According to r2SCAN+rVV10, single Na adatom on a free-standing pristine 1T-HfS2 monolayer (transition state for permeation through the layer) has a distance from the sheet's mid-plane of 0.00 angstrom, a Bader charge of Na of 0.80 e, a nearest-neighbour Na–S distance of 2.61 angstrom, a nearest-neighbour Na–Hf distance of 2.62 angstrom and a deformation energy of the sheet of 3.52 eV. At the r2SCAN+rVV10 level, one Rh atom on free-standing pristine monolayer InSe (at the transition state for passing through) shows a distance from the sheet's mid-plane of 1.83 angstrom, a Bader charge of Rh of -0.20 e, a μ_Rh (Hirshfeld) of 0.60 μ_B, a total magnetic moment of 1 μ_B, a nearest-neighbour Rh–In distance of 2.47 angstrom and a nearest-neighbour Rh–Se distance of 2.51 angstrom. According to r2SCAN+rVV10, one Ti atom on free-standing monolayer 1H-WSe2 with two Se vacancies, one in each face and as close as they can be (at the transition state for passing through) has a distance from the sheet's mid-plane of 0.80 angstrom, a Bader charge of Ti of 1.16 e, a μ_Ti (Hirshfeld) of 0.00 μ_B, a total magnetic moment of 0 μ_B, a nearest-neighbour Ti–W distance of 2.50 angstrom and a nearest-neighbour Ti–Se distance of 2.62 angstrom. At the r2SCAN+rVV10 level, one W atom on free-standing pristine monolayer GaSe (where it lands) (remark: this method missed its lab check) shows a distance from the sheet's mid-plane of 4.26 angstrom.